Crystal  Case  Method  Remark  Lowest-formation-energy charge state with the Fermi level at the valence band edge of amorphous InGaZnO₄ [e]  Equilibrium defect charge in the n-type limit, EF = EC of amorphous InGaZnO₄ [e]
In substituting for Hf near the a-HfO₂/a-InGaZnO₄ interface  a-HfO₂ side, 5.7 Å from interface 1, site with 7 O nearest neighbors  HSE  one site in one model; shallow levels aren't counted  1  -1
Mg on Ga's site near the interface of amorphous Al2O3 on amorphous InGaZnO4  0.2 Å into the amorphous InGaZnO4 from interface 2, at a site bonded to 5 O  HSE  one site in one model; shallow levels aren't counted  1  -1